{"compound": "α-cristobalite SiO2(101) slab bearing 4.9 single silanols (≡Si-OH) per square nanometer of surface", "system": "band of the antisymmetric Ru-C stretch of CH bonded to two C and Ru (mixed with the skeletal bend at CH bonded to two C and Ru; one mode per cell) at the reacting site before the step O-Ru(C5H5)* + H2O + H2O → O-Ru(OH)* + CpH + H2O (earlier: RuCp2 binds at O-H and loses Cp as CpH), 1.6 nm² cell", "method": "rev-vdW-DF2", "remark": "such values missed their lab check in r2SCAN+rVV10", "harmonic frequency ω [cm^-1]": 466}